Computed values

compound  symmetry  system  theory  remark  result  lab value
Sc2MnZrO6  R3  on the lattice of Sc2MnTiO6  DFT-PBEsol  -  net magnetic moment μ 0.50 Bohr magnetons per atom  -
orthorhombic AgCuO₄Pd  Imma  -  BEEF-vdW  -  density of states within about 0.4 eV of the Fermi energy 0.543 states/eV per atom  -
trigonal ordered In₀.₅Al₀.₅BP₂  P3m1  -  DFT-PBEsol  -  V/N 16.7 Å³/atom  -
cubic Cu₂PbSn₃  Pn3̄m  -  HISS  -  calculated band gap 0.00 eV  -
NbMoO5  P4/n  on the lattice of VMoO5  AM05  -  density of states within about 0.4 eV of the Fermi energy 0.358 states/eV per atom  -
rhombohedral ordered ZnIn₁.₅Al₀.₅O₄  R3̄m  -  SevenNet-l3i5+D3(BJ) (machine-learned potential)  -  V/N 12.2 Å³/atom  -
Fe6GaGe  P4/mmm  +3% biaxial strain in the (001) plane  DFT-PBEsol  -  length of lattice vector a 3.701 Å; c lattice constant 6.859 Å; crystallographic density Dx 8.440 g/cm^3; avg. NN distance rNN 2.521 Å; shortest Fe–neighbor distance in the first coordination shell 2.519 Å; longest center-to-vertex distance in the Fe coordination polyhedron 2.617 Å  -
monoclinic Al₂In₄Sr₃  C2/m  -  PET-OMat-S (machine-learned potential)  -  lowest ω_opt(Γ) (< 0 if imaginary) 35.10 cm^-1  -
orthorhombic CoRh₂Se₂Te₂  Imma  -  r2SCAN+rVV10  doubtful: it includes the strain energy of another functional's geometry  E_form -0.32 eV per atom  -
monoclinic ordered In₀.₃₇₅Ga₀.₅Al₀.₁₂₅As  Pm  -  DFT (r2SCAN)  -  calculated smallest direct gap 0.306 eV  -
monoclinic Co₃IrMo₄Rh₈  Cm  -  DFT-PBEsol  -  E_form -0.21 eV per atom  -
hexagonal Co₂MoRh₃  P6̄m2  -  DFT (r2SCAN)  -  net magnetic moment μ 0.80 Bohr magnetons per atom  -
Zn2HgSe3  P1  on the lattice of Zn2HgS3  DD-r2SCANH  -  calculated smallest direct gap 1.726 eV  -
tetragonal AlLa₂Li₃Sn₄  P4̄m2  -  SCAN  -  calculated band gap 0.00 eV  -
N-Nb₂O₅  C2/m  (100) in-plane biaxial strain of +1.5%  hybrid DFT (HSE06)  -  calculated band gap 3.03 eV  unstrained Nb2O5 (phase not stated): band gap 3.4 eV (approximate)
Ti3VN4  Cmmm  -1.5% biaxial strain in the (001) plane  DFT (r2SCAN)  -  length of lattice vector a 5.847 Å; lattice constant b 8.290 Å; c lattice constant 3.007 Å; crystallographic density Dx 5.709 g/cm^3; avg. NN distance rNN 2.072 Å; shortest Ti–neighbor distance in the first coordination shell 2.072 Å  -
monoclinic Co₆NiPd  Pm  ordering with Pm symmetry, 67% of pairs unlike  DFT (r2SCAN)  -  net magnetic moment μ 1.50 Bohr magnetons per atom  -
tetragonal Al₂CoCu₄  I4mm  -  EAM (force field)  -  incompressibility 92 GPa  -
monoclinic BiCa₂FeO₆  C2/m  -  PET-OMat-S (machine-learned potential)  not the ground state  GH 55.73 GPa; aggregate Young's modulus Y (VRH) 146.0 GPa; VRH Poisson's ratio 0.310; isotropic aggregate VP 5.998 km/s; vt (polycrystal) 3.147 km/s; elastic Debye temperature θD 445.5 K  -
monoclinic C₂H₆Zn  P2₁/c  -  HSE06+D3(BJ)  -  conduction-band effective mass 0.60 m₀  -
trigonal GeS₃Sn  P3̄1m  -  rev-vdW-DF2  -  density of states within about 0.2 eV of the Fermi energy 0.454 states/eV per atom  -
Co6Pt2SiGe3  P3m1  -  DFT (LDA)  -  net magnetic moment μ 0.00 Bohr magnetons per atom  -
trigonal AsGa₄NSb₂  P3m1  -  DFT-PBEsol  -  density of states within about 0.2 eV of the Fermi energy 0.231 states/eV per atom  -
Co4Ni3Pd  P-6m2  -  rSCAN  doubtful: it includes the strain energy of another functional's geometry  E_form 0.04 eV per atom  -
Pb2ZnS3  Amm2  -  DFT-PBEsol  -  V/N 22.9 Å³/atom  -
Li2MgF4  Cmmm  -  RPA@r2SCAN  -  E_form -3.37 eV per atom  -
tetragonal Co₂Cu₂MoNb₃  P4mm  -  DFT-PBEsol  -  lowest ω_opt(Γ) (< 0 if imaginary) -60.87 cm^-1  -
trigonal NO₂Tl  P3₁21  (0001) in-plane biaxial strain of +1.2%  DFT-PBEsol  -  V/N 16.1 Å³/atom  -
tetragonal FeIn₅Mn₄  P4/mmm  -  DFT-PBEsol  -  E_form 0.25 eV per atom  -
hexagonal GaInS₃  P6₁  at a pressure of 1.5 GPa  GAM  -  conduction-band effective mass 0.27 m₀  -
HfZnBi  I4/mmm  -  r2SCAN-L  -  E_form -0.15 eV per atom  -
tetragonal Fe₂TiZn  P4/mmm  lattice fixed to that of TiFe₂Cd  hybrid DFT (HSE06)  doubtful  density of states within about 0.2 eV of the Fermi energy 0.395 states/eV per atom; spin polarization around the Fermi energy -23.94 %; maximum site-projected spin moment 3.134 Bohr magnetons  -